Simulation summary

transition-state theory on ωB97M-V//r²SCAN+rVV10 predicts that the reaction O-H* + Ru(EtCp)2 → O-Ru(EtCp)* + EtCpH (Ru(EtCp)2 = bis(ethylcyclopentadienyl)ruthenium) at a full inhibitor layer of butanoic acid (bound by nPrCOOH + OH* → C4H7O2* + H2O; 3.4 per nm²), less one molecule per cell, on amorphous SiO$_2$ with 4.1 OH/nm² (1.45 nm² surface unit cell, gas-phase pressure of 10 Pa) (remark: not checked against measurements; an unconfirmed saddle; one patch of a glass that a learned potential made; the slab has a lower form; with estimated vibrations) has an Arrhenius E$_a$ of the reaction from the adsorbed state at 250 °C of 2.24 eV, a common logarithm of the forward reaction rate coefficient (per second, from the adsorbed state) at 250 °C of -10.6, a decadic logarithm of the reverse reaction rate constant, k in s⁻¹, at 250 °C of 5.2 and a log10 of the reactive uptake coefficient at 250 °C of -21.1.